DFT results

tetragonal K2NpO4 in I4/mmm
functional: r2SCAN+U
volume: 17.4 Å³ per atom

LiLuMg18Se16S4 in P4/m
functional: r2SCAN+rVV10
volume: 19.8 Å³ per atom

orthorhombic Co2NiGaSn2 in Cmmm
functional: r2SCAN meta-GGA
volume: 16.2 Å³ per atom

rhombohedral Ca3MgAl6O12 in R3m
functional: r2SCAN meta-GGA
volume: 15.8 Å³ per atom

tetragonal SrSe3 in P-4
functional: r2SCAN+rVV10
volume: 25.7 Å³ per atom

rhombohedral Ir3Si2 in R-3c
functional: r2SCAN meta-GGA
volume: 14.3 Å³ per atom

Ge5P12S5 in Pm
functional: r2SCAN+rVV10
volume: 21.3 Å³ per atom

hexagonal Zr4Mo4GeSiC6 in P-6m2
functional: r2SCAN meta-GGA
volume: 12.9 Å³ per atom